We ran r2SCAN on HSE06 geometries on As on N's site in wurtzite GaN [P63mc] (charge +1, spin 1/2, about C1 symmetry, nucleus: Ga with 3 N at 1.92 to 1.93 Å and 1 As at 2.29 Å, 2.29 Å from the atom with the most spin) (remark: the isotropic part lacks core polarization; in a test radical the isotropic part was over 25% off the all-electron value) and found that its isotropic ⁶⁹Ga hyperfine coupling a is -41.8 MHz and its axial ⁶⁹Ga hyperfine coupling b (A∥ = a + 2b) is -2.03 MHz.